Computed values

formula & space group & functional & theoretical lowest direct energy gap at the G0W0 level including spin–orbit interaction [eV] & theoretical offset of the smallest direct gap above the band gap in G0W0 with SOC [eV] \\
\hline
TlSbCl4 & P21/c & G₀W₀@r2SCAN (with r2SCAN's spin-orbit coupling added) & 5.07 & 0.08 \\
BiSc3(BO3)4 & R32 & G₀W₀@r2SCAN (with r2SCAN's spin-orbit coupling added) & 5.26 & 0.07 \\
Tl2SiSe3 & P-1 & G₀W₀@r2SCAN (with r2SCAN's spin-orbit coupling added) & 2.59 & 0.10 \\
InBF4 & Pnma & G₀W₀@r2SCAN (with r2SCAN's spin-orbit coupling added) & 7.62 & 0.03 \\
Na3BN2 & P21/c & G₀W₀@r2SCAN & 4.20 & 0.17 \\
GeSiS3 & P21/c & G₀W₀@r2SCAN (with r2SCAN's spin-orbit coupling added) & 3.32 & 0.02 \\
WSiO5 & C2/c & G₀W₀@r2SCAN (with r2SCAN's spin-orbit coupling added) & 4.22 & 0.00 \\
tetragonal perovskite lead(II) titanate & - & G₀W₀@r2SCAN (with r2SCAN's spin-orbit coupling added) & 4.01 & 0.53 \\
CsI2 & I4/mmm & G₀W₀@r2SCAN (with r2SCAN's spin-orbit coupling added) & 2.92 & 0.05 \\
HfTeO5 & P21/c & G₀W₀@r2SCAN (with r2SCAN's spin-orbit coupling added) & 4.73 & 0.00 \\
ordered GaTe0.25Se0.75 & P63mc & G₀W₀@r2SCAN (with r2SCAN's spin-orbit coupling added) & 1.52 & 0.00 \\
Ga2BaAs2 & P21/c & G₀W₀@r2SCAN (with r2SCAN's spin-orbit coupling added) & 1.97 & 0.12 \\
WCdSr2O6 & P21/c & G₀W₀@r2SCAN (with r2SCAN's spin-orbit coupling added) & 5.11 & 0.06 \\
Al2Ca4Si2O11 & C2 & G₀W₀@r2SCAN & 7.82 & 0.01 \\
Ca2ZnSi2O7 & P-421m & G₀W₀@r2SCAN (with r2SCAN's spin-orbit coupling added) & 7.55 & 0.30 \\
MgCaSrP2 & Cmc21 & G₀W₀@r2SCAN (with r2SCAN's spin-orbit coupling added) & 2.50 & 0.28 \\